Crystal, Space group, Case, Functional, Result
orthorhombic Pd₂GeSi, "Pmn2₁, no. 31", "(100) face, film thickness 6.9 Å", PET-OMAD-S (machine-learned potential), surface energy 1.38 J/m2
orthorhombic Fe₃CoPdNi, "Amm2, no. 38", "(010) face, film thickness 3.6 Å", r2SCAN+rVV10, density of states within about 0.2 eV of the Fermi level 0.716 states/eV per atom; spin polarisation near the Fermi level -66.71 %; largest spin moment on one atom 3.139 μB
monoclinic CoCrSi₂, "P2₁, no. 4", "(001) face, film thickness 13.6 Å", DFT (PBEsol), net moment 0.32 μB/atom
rhombohedral LiAgReI₆, "R3, no. 146", -, rev-vdW-DF2, largest spin moment on one atom 2.194 μB
Hg5Se4Te, I-4m2, "(100) surface, 4.4 Å film", r2SCAN meta-GGA, ionization energy 5.39 eV
monoclinic NbMo, "P2/m, no. 10", "(100) face, film thickness 6.5 Å", DFT (PBEsol), mean distance to the nearest neighbour 2.611 Å; distance between the film's outermost nuclei 5.107 Å; shortest distance between two atoms 2.525 Å
orthorhombic Al₃AsSb₂, "Imm2, no. 44", -, PET-OMat-S (machine-learned potential), lowest optical phonon at the zone centre (negative if imaginary) 65.54 cm⁻¹
rhombohedral PbGeCSi, "R3m, no. 160", "(11-20) face, film thickness 7.7 Å", DFT (PBEsol), calculated band gap 0.00 eV